Compound & Symmetry & System & Method & Remark & Result \\
\hline
AlB2-type manganese diboride(11$\bar{2}$2) surface & - & - & r2SCAN & - & surface energy 1.90 J/m2 \\
Ba2SrIr & Cmcm & - & r2SCAN+rVV10 & - & shear modulus 7 GPa; Young's modulus 19 GPa \\
Sr$_{6}$GaN$_{5}$ & P6$_{3}$/mcm & - & DD-r2SCANH with spin-orbit coupling & - & excess of the least direct gap over the band gap by DD-r2SCANH 0.00 eV \\
Pd$_{4}$Al$_{3}$Ge & R3 & - & r2SCAN & - & spin polarisation of the current, negative for the minority spin 0.00 %; lowest plasma frequency of any direction 4.53 eV; highest plasma frequency of any direction 4.58 eV; resistivity times mean free path 19.1 10⁻¹⁶ Ω m²; resistivity times mean free path, along the best axis 19.0 10⁻¹⁶ Ω m²; resistivity times mean free path, along the worst axis 19.2 10⁻¹⁶ Ω m² \\
GeSiO$_{4}$ & P3$_{1}$21 & - & HSE06 & - & computed least direct gap 6.55 eV \\
Ti5SiSb2 & I4/mcm & - & r2SCAN & - & magnetic moment 0.00 μB/atom \\
ZrSnTe$_{4}$ & Cmc2$_{1}$ & - & AMSET without the carriers' screening of phonons (r2SCAN's bands fitted to HSE06's, with spin-orbit coupling) & - & mobility of holes at 900 K by AMSET 36 cm²/(V s); peak power factor with holes at 900 K by AMSET 10.7 μW/(cm K²); Seebeck coefficient with 10¹⁹ holes per cm³ at 900 K by AMSET 293 μV/K; peak figure of merit with holes at 900 K for an assumed lattice 0.66; mobility of holes at 900 K by AMSET along the second-best axis 32 cm²/(V s); rate at which polar phonons scatter holes in the pure crystal at 900 K 92.5 per ps \\
LaAgZnAs$_{2}$ & P3m1 & - & r2SCAN+rVV10 & - & density 6.82 g/cm³; energy above competing phases 28 meV/atom; cohesive energy 3.84 eV/atom \\
Mg$_{4}$TeSe$_{2}$S & P$\bar{4}$m2 & - & r2SCANh & - & static dielectric constant 6.8 \\
NdNiBi & F-43m & - & Meep, on r2SCAN with the gap of HSE06 & - & wire-grid extinction ratio at 248 nm 34.3 dB; wire-grid transmittance at 248 nm 48 % \\
Sr$_{3}$Cu$_{2}$Ge$_{3}$ & Cmcm & - & r2SCAN & - & plasma energy in r2SCAN 2.53 eV; resistivity at 300 K of a square wire 8 nm wide in r2SCAN 50.0 μΩ cm; phonon-limited resistivity at 77 K by Ziman's formula in r2SCAN 16.82 μΩ cm; Drude lifetime of the electrons at 300 K in r2SCAN 8.8 fs; rise of the phonon-limited resistivity with temperature at 300 K in r2SCAN 0.349 % per K; ratio of the highest to the lowest resistivity by direction 7.73 \\
Ba$_{3}$BiBO$_{3}$ & P6$_{3}$/mmc & - & r2SCAN+rVV10 & - & formation energy -2.53 eV/atom \\
Rb$_{3}$MnO$_{3}$ & P2$_{1}$/c & - & Boltzmann equation in r2SCAN & - & share of the lattice thermal conductivity that is tunnelling between modes at 300 K by the Boltzmann equation in r2SCAN 23.46 %; mean width of the phonons, as a share of their frequency, in r2SCAN at 300 K 4.4 % \\
Zn2Sn2Sb3P & C2 & (20-1) surface & r2SCAN+rVV10 & - & surface energy 0.72 J/m2 \\
Y$_{4}$Ni$_{3}$Rh & Pmm2 & - & r2SCAN & - & resistivity at 300 K of a square wire 8 nm wide in r2SCAN, with any correction for spin-orbit coupling 32.3 μΩ cm; Drude lifetime of the electrons at 300 K 10.6 fs; phonon-limited resistivity at 77 K by Ziman's formula in r2SCAN, with any correction for spin-orbit coupling 6.43 μΩ cm; plasma energy in r2SCAN 3.69 eV; rise of the phonon-limited resistivity with temperature at 300 K in r2SCAN, with any correction for spin-orbit coupling 0.350 % per K; ratio of the highest to the lowest resistivity by direction in r2SCAN, with any correction for spin-orbit coupling 2.99 \\
NdB & Cmcm & - & r2SCAN & - & bulk modulus 58 GPa \\
Ta$_{2}$CoAl$_{8}$ & P4/mmm & - & r2SCAN & - & density 6.27 g/cm³; energy above competing phases 128 meV/atom; cohesive energy 4.75 eV/atom; states at Fermi level 0.46 per eV per atom \\
Ba$_{4}$LaO$_{5}$(100) surface & I4 & - & r2SCAN+rVV10 & - & surface energy 0.68 J/m2 \\
NaBaNb2O6 & P4/mmm & wavelength: 633, thickness: 10 & r2SCAN, from the optical spectrum & - & plasma energy of the free electrons 3.73 eV \\
AuGaSn & P$\bar{6}$m2 & - & r2SCAN & - & magnetic moment 0.00 μB/atom \\
NdRu₂B₂(101) slab & Fddd & - & r2SCAN & - & surface energy 1.92 J/m2 \\
elpasolite cesium sodium bismuth chloride & - & - & r2SCAN+rVV10, averaged at 300 K & - & mean hole mass 2.81 mₑ \\
chalcopyrite zinc silicon arsenide(100) surface & - & - & r2SCAN+rVV10 & - & surface energy 1.05 J/m2 \\
Pb$_{2}$AsI & R$\bar{3}$m & - & r2SCAN+rVV10 & - & bulk modulus 41 GPa \\
La7Pb3O2 & Cmmm & - & Ziman's formula (on r2SCAN's electron-phonon coupling, with PBEsol's spin-orbit correction) & - & rise of the phonon-limited resistivity with temperature at 300 K 0.353 % per K \\
cubic perovskite SrNbO$_{3}$(211) surface & - & - & r2SCAN & - & work function 2.93 eV \\
Mn$_{3}$Fe(011) surface & Pmmm & - & r2SCAN & - & surface energy 2.17 J/m2 \\
arsenic pentaselenide & Fdd2 & - & r2SCAN+rVV10 & - & magnetic moment 0.00 μB/atom \\
La3RhSn & Pnma & - & r2SCAN & - & formation energy -0.81 eV/atom \\
Ti5Se4 & I4/m & - & r2SCAN & the magnetic order is undecided & largest atomic moment 0.64 μB; magnetisation 0.00 T; size of the spin polarisation at Fermi level 0.00 %; lead of parallel spins over the best other order -4 meV per magnetic atom \\
YSc(BO3)2 & R-3 & - & r2SCAN & - & static dielectric constant 12.8 \\
nickel tungstate & P2/c & - & derived from displacements and Berry phases for the dielectric response (r2SCAN+U) & - & lowest polar vibration 184 cm⁻¹ \\